Calculated properties

| formula | symmetry | case | method | mean density of states in a window of roughly ±0.4 eV centred on EF [states/eV per atom] |
|---|---|---|---|---|
| WC-type MoN | P-6m2 | Sb substituting for Mo, 12.5% Sb | r2SCAN+SOC | 0.469 |
| Mg2HfPd9 | P4/mmm | Zn atom occupying a Mg lattice site, 1 in 4 | BEEF-vdW | 0.794 |